Simulation summary

1. NiF2(110), reaction Ni* + F* + Hhfac(g) → Ni(hfac)* + HF(g) at a top Ni atom (originally bonded to 5 F), 1.20 nm² cell: HSE06-D3(BJ)//r2SCAN+rVV10 (remark: not checked against measurements) reaction energy for uptake of the ligand -0.59 eV
2. amorphous In-Zn-O with In:Zn = 1:5, Zn atom (neighbours O at 1.95, 1.98, 2.01 and 2.26 Å; nearest metal Zn at 2.83 Å; 2.08 Å from the defect) at an O vacancy (charge +1; the missing O was bonded to 2 In and 2 Zn; nearest metals In at 2.0 Å, Zn at 2.1 Å, In at 2.5 Å, Zn at 2.6 Å and Zn at 3.4 Å): LAK on r2SCAN geometries (remark: a learned potential made the glass; it may ionize in a larger cell; this form is never the stable one in HSE06) integrated s spin density within the atom's PAW sphere 0.002 electrons, n_p↑ − n_p↓ within the atomic PAW sphere 0.002 electrons, d component of the site-projected spin magnetisation (PAW sphere) 0.005 electrons
3. CHNH adsorbed on Al-terminated Al3Ti(110): rev-vdW-DF2 closest C(ads)–Al(surf) contact 1.94 Å, closest C(ads)–Ti(surf) contact 2.44 Å, closest N(ads)–Al(surf) contact 1.89 Å, closest N(ads)–Ti(surf) contact 2.37 Å, carbon–hydrogen bond length in the adsorbate 1.10 Å, carbon–nitrogen bond length in the adsorbate 1.38 Å
4. PH2 adsorbate on the Al/Ni-terminated NiAl(110) facet: rev-vdW-DF2 closest P(ads)–Ni(surf) contact 2.21 Å, closest P(ads)–Al(surf) contact 2.79 Å, phosphorus–hydrogen bond length in the adsorbate 1.43 Å
5. 1:1 reaction of gaseous TiBr4 and Si3H8 yielding solid TiSi plus 2 SiBr2 and 4 H2 in the gas phase: ωB97M-V with measured sublimation enthalpies and rev-vdW-DF2's formation energy of the solid (remark: this method missed its lab check) ΔH_r at 298 K 1.40 eV
6. amorphous In-Ga-O with In:Ga = 1:5, In atom (neighbours O at 2.08, 2.10, 2.15, 2.23 and 2.25 Å; nearest metal Ga at 3.08 Å; 3.14 Å from the defect) at interstitial H (charge 0; as H on metal; nearest metals Ga at 2.2 Å, Ga at 2.9 Å, In at 3.1 Å, Ga at 3.3 Å and Ga at 3.3 Å): r2SCAN meta-GGA (remark: a learned potential made the glass; the structure isn't a minimum in HSE06; this method's Ga and In couplings were 30 to 70% too small in two measured radicals; the isotropic part lacks core polarization; this form is never the stable one in HSE06) Fermi contact term for ¹¹⁵In -20.7 MHz, smallest-magnitude eigenvalue of the In-115 hyperfine matrix -20.1 MHz, principal ¹¹⁵In hyperfine coupling constant of intermediate magnitude -20.5 MHz, largest-magnitude eigenvalue of the In-115 hyperfine matrix -21.4 MHz
7. interstitial O at the asymmetric 86° grain boundary (8 -9 1 5)/(4 -3 -1 -15) in hcp Ru, site ranked 120 of 143 from the most stable by a learned potential, 0.97 solute atoms per nm²: PBEsol + Landauer transport (remark: the same calculation in r2SCAN missed its lab check on pure metals' clean boundaries; the solute changed the boundary's structure) ΔRA relative to the clean boundary 0.039 fΩ m², specific resistance (resistance × area) 0.855 fΩ m², mean electron reflectance with the (8 -9 1 5) grain as the incident side 55.4 %, mean electron reflectance with the (4 -3 -1 -15) grain as the incident side 61.1 %, area-normalised Landauer conductance, G/A 0.6815 ×10¹⁵ S/m²
8. gas-phase dissociative electron attachment e⁻ + AsH2(OMe) → AsH2 + OCH3⁻: PBE0-D3(BJ)//ωB97X-D3(BJ) (remark: not checked against measurements) thermochemical onset at 0 K 1.28 eV
9. tetragonal LaRu2Al2B (P4/mmm), r2SCAN structure: PBEsol + Boltzmann transport with a constant relaxation time (remark: the same calculation in r2SCAN missed its lab check on Hall coefficients for a constant mean free path) ordinary low-field Hall coefficient R_H for B ∥ a at 295 K (negative for electrons) 7.87 ×10⁻¹⁰ m³/C, ordinary Hall coefficient R_0 in the low-field limit (T = 295 K, H ∥ c, negative for electrons) 2.09 ×10⁻¹⁰ m³/C, direction-averaged initial slope dρ_H/dB of the ordinary Hall resistivity at 295 K (negative if electron-like) 5.94 ×10⁻¹⁰ m³/C
10. gas-phase reaction Al(OiPr)3 → AlH(OiPr)2 + Me2CO: ωB97M-V//PBE0-D3(BJ) (remark: not checked against measurements) reaction enthalpy at 298 K 176.1 kJ/mol, ΔG_rxn at 298 K and 1 bar 116 kJ/mol, ΔG_rxn at 500 K and 1 bar 73 kJ/mol, ΔG_rxn at 700 K and 1 bar 30 kJ/mol
11. gaseous Ni(CO)3(SMe2), name: tricarbonyl(dimethyl sulfide)nickel: ωB97M-V without VV10//ωB97X-D3(BJ) molecular dipole moment 3.82 D
12. Cr_Mo in free-standing monolayer MoSi2N4: rev-vdW-DF2 equilibrium charge state at midgap 0.00 e